Calculated properties

EAM (force field) gives Ti5Pd (P4/mmm) (-0.8% uniaxial strain along [001]) an energy relative to the unstrained cell of 0.245 meV/atom and a uniaxial stress, positive in tension of -0.279 GPa. r²SCAN gives CoGe2 (C2/m) (+2% biaxial strain in the (001) plane) a longest distance from Co to its first shell of neighbours of 2.582 Å and a strain normal to the (001) plane of -1.839 %. r²SCAN predicts that CaPdPb4 (Cmcm) has a volume of 28 Å³/atom. GGA-PBEsol predicts that Fe3Se (Cmcm) has a density of states within about 0.2 eV of the Fermi level of 0.892 states/eV per atom, a spin polarisation near the Fermi level of -20.21 %, a shear modulus (Hill average) of 56.91 GPa, a Young's modulus (Hill average) of 151.2 GPa, a largest spin moment on one atom of 2.701 μB and a Poisson's ratio (Hill average) of 0.329. B1WC predicts that C6 F1 I2 N3 O6 (C2, #5) (ε_[001] = +2%, uniaxial) has a computed smallest direct gap of 3.274 eV. MACE-MPA-0 (machine-learned potential) predicts that K2 Li1 Na1 O4 Pb1 (Cm, #8) has an energy of formation of -1.4 eV/atom. r²SCAN gives Cu2 In2 S1 Se2 Te1 (P1, #1) a density of 5.595 g/cm³, a mean distance to the nearest neighbour of 2.424 Å, a lattice constant a of 5.828 Å, a lattice constant b of 5.855 Å, a lattice constant c of 7.169 Å and a mean distance from the In site to its 4 nearest neighbours of 2.641 Å. r²SCAN predicts that Sc3 Tl1 (Pm-3m, #221) has an elastic constant C44 of 33.38 GPa, a Poisson's ratio (Hill average) of 0.317, a longitudinal speed of sound in a polycrystal of 4.055 km/s, a transverse speed of sound in a polycrystal of 2.098 km/s and an elastic Debye temperature of 245.4 K. HSE gives Ru3As (Pm-3n) a density of states within about 0.2 eV of the Fermi level of 0.928 states/eV per atom. HSE12 gives C<sub>4</sub>H<sub>20</sub>Cl<sub>6</sub>Ir<sub>2</sub>O<sub>6</sub> (P-1, #2) (ε_[100] = -1.5%, uniaxial) a computed band gap of 4.2 eV. HSE gives Sc2Cu2Al2InSn (Cmmm) (+0.75% biaxial strain in the (100) plane) a volume of 18 Å³/atom. LDA+SOC gives 2H-niobium(IV) sulfide a density of states within about 0.2 eV of the Fermi level of 0.908 states/eV per atom.